First-principles data

At the r2SCAN+D3(BJ)-ATM level, the neutral Ga self-interstitial in Bi3GaAg3S8 (space group #166) (pure-element reservoirs, 30-atom supercell) (remark: doubtful: it includes the strain energy of another functional's geometry) shows a formation enthalpy of -1.06 eV.
According to LDA, a substitutional Au impurity at the Nb site in InNb3 (space group #223) (substituted fraction x = 1/24) has a DOS near EF (about ±0.4 eV) of 1.109 states/eV per atom.
At the GGA-PBEsol level, a (110)-oriented film of AgZrHfMg (about 9 Å thick, with zinc in place of the outermost silver) shows a DOS near EF (about ±0.2 eV) of 0.826 states/eV per atom.
According to GGA-PBEsol, a (11-20)-oriented CdCaPH surface (space group #186) (t_film = 8.4 Å) has a valence band maximum below the vacuum level of 4.31 eV.
According to HSE, a neutral La antisite on the Ag site in AgPd2La3 (space group #167) (24-site supercell) has a DOS near EF (about ±0.4 eV) of 0.750 states/eV per atom.
At the r2SCAN+rVV10 level, TlMnCl3 (space group Pnma) shows a magnetic moment per atom of 1.00 μB per atom.
According to optB88-vdW, Ir6Zn3AlGa2 (space group Cmmm) (remark: doubtful: it includes the strain energy of another functional's geometry) has a ΔE_mix vs. P4/mmm Ir2ZnAl and P4/mmm Ir2ZnGa of 1.949 meV per atom.
At the HSE level, a substitutional N impurity at the O site (3-fold site) in Rb2H2SeO2Cl4 (space group #36) (substituted fraction x = 1/8) (remark: doubtful: it includes the strain energy of another functional's geometry) shows a substitution energy E_sub of 5.14 eV.
At the HSEsol level, NaRb2As (space group #194) shows an average electron effective mass of 0.13 m0.
According to r2SCAN+rVV10, Sn at a substitutional site in hcp Ag (substituted fraction x = 1/36) (remark: doubtful) has a substitution energy E_sub of -0.29 eV.
Experiment gives WS2 (P63/mmc) a band gap of 1.3 eV (single crystal, p-type). At the B3LYP level, a neutral W vacancy in tungstenite (WS2) (space group #194) (24-site supercell) (remark: doubtful) shows a calculated width of the largest electronic gap close to EF of 0.567 eV and a calculated occupied-unoccupied gap of 0.567 eV.
According to vdW-DF-cx, a two-dimensional (2D) nanosheet of PtLaI (space group #164) (2-layer-thick film) has a cleaving energy of 0.27 J/m2.
According to HSE12s, a (110)-oriented AgHS surface (space group #40) (t_film = 8.6 Å) has a valence band maximum below the vacuum level of 6.21 eV.
At the HISS level, a (11-20)-oriented TiMgN2 surface (space group #166) (t_film = 7.5 Å) shows a conduction band minimum below the vacuum level of 2.83 eV.
At the SOGGA level, a (110)-oriented chalcopyrite ZnGeN2 surface (t_film = 8.0 Å) shows a conduction band minimum below the vacuum level of 4.35 eV.
According to HSE, a (001)-oriented LiPoO2Br surface (space group #11) (t_film = 14.3 Å) has a calculated Eg (direct) of 2.964 eV.